Computed values

With DFT-PBE, we obtain for YbAg3 intermetallic (Pm-3m) a volume of 21 Å³/atom. Calculations on Nb2PTe2 (P63/mmc) with r2SCAN+rVV10 yield a volume of 22 Å³/atom. Calculations on Tl2MgSe4 (I-4) with r2SCAN+rVV10 yield a volume of 29 Å³/atom. With DFT (r2SCAN), we obtain for scandium germanide (Sc5Ge3) (P63/mcm) a volume of 20 Å³/atom. Calculations on MgIn2 (Pnma) with DFT (r2SCAN) yield a volume of 24 Å³/atom. With DFT-PBEsol, we obtain for uranium scandium carbide (UScC2) (R-3m) a volume of 14 Å³/atom. With r2SCAN+rVV10, we obtain for NaAlSiSe4 (I222) a volume of 26 Å³/atom. With r2SCAN+rVV10, we obtain for mercury aluminum sulfide (HgAlS2) (Pbam) a volume of 23 Å³/atom. With r2SCAN+rVV10, we obtain for palladium thallium iodide (PdTl3I) (Pm-3m) a volume of 31 Å³/atom. Calculations on RaSn2P2 (P42mc) with DFT (r2SCAN) yield a volume of 31 Å³/atom. Calculations on Au2InGa2 intermetallic (P63/mmc) with DFT (r2SCAN) yield a volume of 20 Å³/atom. Calculations on Na2BaO(O2) (P63mc) with DFT (r2SCAN) yield a volume of 16 Å³/atom.